Simulation summary

When manganese silicon nitride (space group I-42d, #122) (temperature: 300) is calculated with Boltzmann equation in r²SCAN (remark: without scattering by spins), the lattice thermal conductivity (κ_xx + κ_yy + κ_zz)/3 at room temperature (r2SCAN, BTE) is 58.22 W/mK, the minimum over directions of the r2SCAN lattice thermal conductivity (LTC) at room temperature is 56.0 W/mK and the max/min LTC anisotropy at room temperature (DFT-r2SCAN + BTE) is 1.12.
When Cd1 Mg11 O12 (space group P-3m1, #164) (temperature: 300) is calculated with Boltzmann equation in r²SCAN, the lattice thermal conductivity (κ_xx + κ_yy + κ_zz)/3 at room temperature (r2SCAN, BTE) is 18.39 W/mK, the minimum over directions of the r2SCAN lattice thermal conductivity (LTC) at room temperature is 10.23 W/mK, the κ_ph anisotropy (most conductive over least conductive direction) at room temperature in r2SCAN is 2.2, the mode-averaged phonon linewidth normalized by frequency at room temperature with the r2SCAN meta-GGA is 1.0 % and the fractional contribution of intermode tunnelling to κ_ph at room temperature from the phonon Boltzmann equation in r2SCAN is 7.31 %.
When Be2 Te3 Zn1 (space group Imm2, #44) (temperature: 300) is calculated with Boltzmann equation in r²SCAN, the lattice thermal conductivity (κ_xx + κ_yy + κ_zz)/3 at room temperature (r2SCAN, BTE) is 20.64 W/mK, the minimum over directions of the r2SCAN lattice thermal conductivity (LTC) at room temperature is 18.2 W/mK, the max/min LTC anisotropy at room temperature (DFT-r2SCAN + BTE) is 1.32, the mean fractional phonon linewidth at room temperature from r²SCAN Boltzmann transport calculations is 0.58 % and the fractional contribution of intermode tunnelling to κ_ph at room temperature from the phonon Boltzmann equation in r2SCAN is 0.33 %.
When ZnAu2O4 (space group C2/m) (temperature: 300) is calculated with Boltzmann equation in r²SCAN, the lattice thermal conductivity (κ_xx + κ_yy + κ_zz)/3 at room temperature (r2SCAN, BTE) is 10.98 W/mK, the r2SCAN BTE phonon thermal conductivity κ_ph in the direction of poorest heat conduction at room temperature is 8.73 W/mK, the max/min LTC anisotropy at room temperature (DFT-r2SCAN + BTE) is 1.48, the mean fractional phonon linewidth at room temperature from r²SCAN Boltzmann transport calculations is 2.00 % and the fractional contribution of intermode tunnelling to κ_ph at room temperature from the phonon Boltzmann equation in r2SCAN is 3.00 %.